TaBe3 (space group R-3m), spin-orbit: if heavy by the Boltzmann equation for a metal (r2SCAN, scaled by Ziman's formula, with PBEsol's spin-orbit correction) → Ziman resistivity ρe-ph at T = 77 K 2.00 μΩ cm
hexagonal HfMg₂B₆ (space group P6/mmm), spin-orbit: if heavy by the Boltzmann equation for a metal (r2SCAN, scaled by Ziman's formula, with PBEsol's spin-orbit correction) → Ziman resistivity ρe-ph at T = 77 K 0.40 μΩ cm
orthorhombic ReTa₃ (space group Immm), spin-orbit: if heavy by the Boltzmann equation for a metal (r2SCAN, scaled by Ziman's formula, with PBEsol's spin-orbit correction) → Ziman resistivity ρe-ph at T = 77 K 1.69 μΩ cm
D022 TaNi3 (space group I4/mmm), spin-orbit: if heavy by the Boltzmann equation for a metal (r2SCAN, scaled by Ziman's formula, with PBEsol's spin-orbit correction) → Ziman resistivity ρe-ph at T = 77 K 1.26 μΩ cm
trigonal Lu₃Ca₂N₄ (space group P3̄m1) by the Boltzmann equation for a metal (r2SCAN, scaled by Ziman's formula, with PBEsol's spin-orbit correction) → Ziman resistivity ρe-ph at T = 77 K 0.62 μΩ cm
orthorhombic AlTcReB₂ (space group Cmcm), spin-orbit: if heavy by the Boltzmann equation for a metal (r2SCAN, scaled by Ziman's formula, with PBEsol's spin-orbit correction) → Ziman resistivity ρe-ph at T = 77 K 6.57 μΩ cm
orthorhombic TiHfN (space group Cmmm) by the Boltzmann equation for a metal (r2SCAN, scaled by Ziman's formula, with PBEsol's spin-orbit correction) → Ziman resistivity ρe-ph at T = 77 K 3.22 μΩ cm
orthorhombic CuSbSe (space group Pmn2₁) by the Boltzmann equation for a metal (r2SCAN, scaled by Ziman's formula, with PBEsol's spin-orbit correction) → Ziman resistivity ρe-ph at T = 77 K 11.17 μΩ cm
hexagonal Ta₂CAs (space group P6₃/mmc) by the Boltzmann equation for a metal (r2SCAN, scaled by Ziman's formula, with PBEsol's spin-orbit correction) → Ziman resistivity ρe-ph at T = 77 K 2.59 μΩ cm
cubic Os₂ZrHf (space group Fm3̄m), spin-orbit: if heavy by the Boltzmann equation for a metal (r2SCAN, scaled by Ziman's formula, with PBEsol's spin-orbit correction) → Ziman resistivity ρe-ph at T = 77 K 0.71 μΩ cm
TaW3 (space group Immm) by the Boltzmann equation for a metal (r2SCAN, scaled by Ziman's formula, with PBEsol's spin-orbit correction) → Ziman resistivity ρe-ph at T = 77 K 0.68 μΩ cm
orthorhombic ditungsten carbide (space group Pbcn) by the Boltzmann equation for a metal (r2SCAN, scaled by Ziman's formula, with PBEsol's spin-orbit correction) → Ziman resistivity ρe-ph at T = 77 K 7.48 μΩ cm